Q: What does r2SCAN give for Ta4Pt5Ge5 (I-4) (temperature: 900, doping: 20)?
A: The complexity factor with 10²⁰ electrons per cm³ at 900 K is 1.0, the ratio of the best axis's peak power factor with electrons at 900 K to the worst axis's at that doping is 3.7, the complexity factor with 10²⁰ holes per cm³ at 900 K is 0.5 and the ratio of the best axis's peak power factor with holes at 900 K to the worst axis's at that doping is 2.6.